Computed values

With DFT-r2SCAN, we obtain for MgHfZn6 in Amm2 a real relative permittivity (n² − k²) at 633 nm of -2.4 and an ε2 at 633 nm of 29.

Calculations on Fe2NiPd9 in P4/mmm with DFT-r2SCAN yield a Fe 3d PDOS at EF (states/eV/Fe atom) of 0.49, a Ni 3d PDOS at EF (states/eV/Ni atom) of 1.48 and a Pd 4d PDOS at EF (states/eV/Pd atom) of 0.62.

With DFT-r2SCAN, we obtain for Ba2NpS6V in C2/m a volume of 24.4 Å³/atom.

With DFT-r2SCAN, we obtain for Ti3Ir2Sn3 in P-62m a Ti–Ir nearest-neighbor distance of 2.75 Å and an Ir–Sn nearest-neighbor distance of 2.81 Å.

With DFT-r2SCAN, we obtain for Ag6AuPt2 in C2/m an electronic density of states N(EF) with SO coupling of 0.28 per eV per atom.

With DFT-r2SCAN, we obtain for GaSn5 in Cmmm a λ at the reflectance dip of 740 nm and a reflectivity at the bottom of the spectral dip of 80 %.

Calculations on C4H8N12O6 in P21/c with r2SCAN+rVV10 shifted to the HSE06 gap yield a n (λ = 589 nm, E at 53° to c) of 1.46, an index of refraction for b-polarized light (589 nm) of 1.96 and an index of refraction at 25° to the a-axis for a wavelength of 589 nm of 2.06.

Calculations on Y2RhZn3 in Cm with DFT-r2SCAN yield an average Bader volume per Y atom of 16.0 Å^3, an average Bader volume per Rh atom of 25.3 Å^3 and an average Bader volume per Zn atom of 19.2 Å^3.